Calculated properties

reaction RuO(EtCp)* → Ru(EtCp)* + O* on Ru(0001); rev-vdW-DF2; Ru-O bond length in the transition state (breaking bond) 2.63 Å; transition-state imaginary-mode wavenumber with immobile slab atoms, sign dropped 90 cm⁻¹; net charge on the adsorbate at the saddle point (Bader partitioning) -0.60 e; ZPE correction to E$_{a}$,fwd -0.01 eV